According to HSEsol, a (101)-oriented tetragonal Rh4MnHf5 surface (space group P4/mmm, tetragonal) (9.4 Å film) (remark: doubtful: it includes the strain energy of another functional's geometry) has a surface energy of 2.68 J m⁻².

According to rMS-RPBEl, a (10-10)-oriented trigonal GaRh3Sc2 surface (space group P-3m1, trigonal) (11.4 Å film) (remark: doubtful: it includes the strain energy of another functional's geometry) has a surface energy of 1.99 J m⁻².

According to PBEsol, the (11-20) surface of SrAuAs (space group P-6m2) (6.7 Å film) has a surface energy of 0.89 J m⁻².

At the r2SCAN level, a (010)-oriented monoclinic Zn3Be2SSe4 surface (space group Cm, monoclinic) (7.6 Å film) shows a surface energy of 0.42 J m⁻².

At the HSE06 level, a (11-20)-oriented trigonal AlWN2 surface (space group P3m1, trigonal) (6.0 Å film) (remark: doubtful: it includes the strain energy of another functional's geometry) shows a surface energy of 1.64 J m⁻².

At the PET-MAD-S 1.6 (machine-learned potential) level, the (110) surface of CaScHf2N4 (space group Imma) (11.4 Å film) shows a surface energy of 1.24 J m⁻².

According to rVV10, the (110) surface of MgNi2Sb (space group Fm-3m) (10.8 Å film) (remark: doubtful: it includes the strain energy of another functional's geometry) has a surface energy of 0.84 J m⁻².

At the r2SCAN level, a (11-20)-oriented rhombohedral CoLa2Ba surface (space group R-3m, rhombohedral) (8.1 Å film) shows a surface energy of 0.69 J m⁻².

According to r2SCAN, a (100)-oriented orthorhombic AlHg2KS4 surface (space group I222, orthorhombic) (12.8 Å film) has a surface energy of 0.48 J m⁻².

According to r2SCAN, the (001) surface of CdSe (space group P42/mnm) (4.3 Å film) has a surface energy of 0.35 J m⁻².

According to PBEsol, a (10-10)-oriented hexagonal AlCuZr surface (space group P-62m, hexagonal) (11.3 Å film) has a surface energy of 2.22 J m⁻².

According to SevenNet-l3i5 (machine-learned potential), the (10-10) surface plane of hexagonal MnGe (manganese monogermanide) (space group P6/mmm, hexagonal) (15.9 Å film) has a surface energy of 1.11 J m⁻².

At the optB88-vdW level, a (110)-oriented monoclinic Pd7V5 surface (space group C2/m, monoclinic) (10.3 Å film) (remark: doubtful: it includes the strain energy of another functional's geometry) shows a surface energy of 2.29 J m⁻².

According to r2SCAN, the (100) surface of Pd2Si (space group P4/nmm) (9.3 Å film) has a surface energy of 1.37 J m⁻².

At the PBEsol level, the (11-20) surface plane of trigonal CuGaTe2 (copper gallium ditelluride) (space group P3m1, trigonal) (8.5 Å film) shows a surface energy of 0.29 J m⁻².

At the HSE06 level, a (100)-oriented tetragonal Al3V5 surface (space group I4/mmm, tetragonal) (3.7 Å film) (remark: doubtful: it includes the strain energy of another functional's geometry) shows a surface energy of 2.21 J m⁻².

According to PET-OMAD-S (machine-learned potential), a (010)-oriented monoclinic Sn2Zn2Sr surface (space group P2_1/m, monoclinic) (4.5 Å film) has a surface energy of 0.64 J m⁻².

According to r²SCAN+SOC, a (100)-oriented monoclinic MoTiHf2Si2 surface (space group P2_1/m, monoclinic) (13.8 Å film) (remark: doubtful: it includes the strain energy of another functional's geometry) has a surface energy of 2.63 J m⁻².

At the MS0 level, a (010)-oriented orthorhombic GaInSc3N5 surface (space group Imm2, orthorhombic) (9.0 Å film) (remark: doubtful: it includes the strain energy of another functional's geometry) shows a surface energy of 1.01 J m⁻².

At the TM level, a (010)-oriented monoclinic WScN3 surface (space group P2_1/m, monoclinic) (6.9 Å film) (remark: doubtful: it includes the strain energy of another functional's geometry) shows a surface energy of 1.47 J m⁻².

According to r²SCAN+SOC, a (110)-oriented tetragonal RuZr4 surface (space group I4/m, tetragonal) (11.0 Å film) (remark: doubtful: it includes the strain energy of another functional's geometry) has a surface energy of 1.61 J m⁻².

According to mBEEF, a (100)-oriented tetragonal GaIn2AsSb2 surface (space group I-4m2, tetragonal) (4.4 Å film) (remark: doubtful: it includes the strain energy of another functional's geometry) has a surface energy of 0.39 J m⁻².

At the PBEsol level, a (010)-oriented monoclinic NiCaBa surface (space group P2_1/m, monoclinic) (10.4 Å film) shows a surface energy of 0.59 J m⁻².

According to HISS, a (001)-oriented orthorhombic Pt2ZrHfLa2 surface (space group Ibam, orthorhombic) (7.0 Å film) (remark: doubtful: it includes the strain energy of another functional's geometry) has a surface energy of 1.47 J m⁻².

At the HSE06 level, a (100)-oriented tetragonal CuBa2Ge2O7 surface (space group P-42_1m, tetragonal) (12.7 Å film) shows a surface energy of 1.53 J m⁻².

At the PET-OMat-S (machine-learned potential) level, the (110) surface of Ru4CoAl5 (space group P4/mmm) (8.3 Å film) shows a surface energy of 2.09 J m⁻².

According to PBEsol, a (100)-oriented monoclinic Ni5Ta surface (space group C2/m, monoclinic) (11.4 Å film) has a surface energy of 2.72 J m⁻².

According to r²SCAN+rVV10, a (001)-oriented wolframite-type magnesium molybdate surface (7.3 Å film) has a surface energy of 1.35 J m⁻².

At the PBEsol level, the (101) surface of Zr4AuAs (space group P4/mcc) (8.4 Å film) shows a surface energy of 1.74 J m⁻².

According to PET-MAD-S 1.6 (machine-learned potential), a (10-11)-oriented rhombohedral PtIr2Sc4 surface (space group R-3m, rhombohedral) (7.7 Å film) has a surface energy of 1.72 J m⁻².

At the HSE06 level, a (101)-oriented cristobalite-type germanium oxide surface (space group P4_12_12, tetragonal) (4.1 Å film) shows a surface energy of 0.37 J m⁻².

According to r2SCAN, a (0001)-oriented trigonal In2Cu3 surface (space group P-3m1, trigonal) (10.8 Å film) has a surface energy of 1.02 J m⁻².